Calculated properties

Compound, Symmetry, Case, Theory, Result
In3Ag5O4, C2/m, at 5 gigapascals, DFT-PBE, lattice parameter a 8.672 Å; b-axis length 6.634 Å; c lattice constant 6.956 Å; ρ 7.870 g cm⁻³; average nearest-neighbor distance 2.196 Å; average distance from the Ag site to its 2 nearest neighbors 2.263 Å
WMnCo2P2, Pmn21, -, DFT-PBEsol, lattice parameter a 3.540 Å; b-axis length 5.799 Å; c lattice constant 6.664 Å; ρ 10.16 g cm⁻³; average nearest-neighbor distance 2.262 Å; shortest Co–X distance (X in the first shell) 2.179 Å